First-principles data

Crystal & Case & Method & Remark & Initial-state O 1s binding-energy shift (relative to its element's mean in the defect-free film) [eV] & Initial-state O 1s binding-energy shift (relative to the same atom without the defect) [eV] \\
\hline
non-crystalline InGaZnO$_{4}$ & O atom (bonded to 1 In, 1 Ga and 2 Zn; 3.34 Å from the defect) at an O vacancy (charge +2; the missing O was bonded to 1 Ga and 2 Zn; nearest metals Zn at 2.3 Å, Zn at 3.0 Å, Ga at 3.4 Å, Zn at 3.5 Å and Ga at 3.6 Å) & r²SCAN & not checked against measurements; a learned potential made the glass; includes a lasting rearrangement of the glass; without the cell's charged background, about 0.2 eV higher per unit of positive charge; with the core hole its sign may differ & 0.13 & -0.06 \\